DFT results

Crystal; Symmetry; System; Method; Result
rock salt NbC; Fm-3m; -; DFT-PBEsol; "density of states within about 0.2 eV of the Fermi energy 0.360 states/eV per atom; mean carrier speed at the Fermi energy 8.177 10⁵ m/s"
Ge5C3; P-43m; on the lattice of Si5C3; DFT-PBEsol; "density of states within about 0.2 eV of the Fermi energy 0.066 states/eV per atom; shear modulus (VRH average) 99.12 GPa; E_VRH 262.3 GPa; C11 341.8 GPa; C12 199.3 GPa; C44 123.7 GPa"